## Ga2Al4P3As3 (Pmm2)
DFT (LDA) results
remark: doubtful
electron effective mass: 0.33 m_e